Simulation summary

[DFT-r2SCAN] ordered Sn0.25Ge0.75O2 (space group Immm, no. 71): thermal expansion coefficient along the a axis at 300 K = 2.4 ×10⁻⁶ K⁻¹, thermal expansion coefficient along the b axis at 300 K = 5.5 ×10⁻⁶ K⁻¹, linear thermal expansion coefficient along the c axis at 300 K = 9.4 ×10⁻⁶ K⁻¹
[DFT-r2SCAN] SrAl4O7 (space group C2/c): thermal expansion coefficient along the a axis at 300 K = 2.2 ×10⁻⁶ K⁻¹, thermal expansion coefficient along the b axis at 300 K = 4.3 ×10⁻⁶ K⁻¹, linear thermal expansion coefficient along the c axis at 300 K = 3.0 ×10⁻⁶ K⁻¹
[r2SCAN+rVV10] ZrSiTe (space group P4/nmm, no. 129): thermal expansion coefficient along the a axis at 300 K = 7.5 ×10⁻⁶ K⁻¹, thermal expansion coefficient along the b axis at 300 K = 7.5 ×10⁻⁶ K⁻¹, linear thermal expansion coefficient along the c axis at 300 K = 24.0 ×10⁻⁶ K⁻¹
[DFT-r2SCAN] Pt2YB (space group P6_222, no. 180): thermal expansion coefficient along the a axis at 300 K = 9.5 ×10⁻⁶ K⁻¹, thermal expansion coefficient along the b axis at 300 K = 9.5 ×10⁻⁶ K⁻¹, linear thermal expansion coefficient along the c axis at 300 K = 3.6 ×10⁻⁶ K⁻¹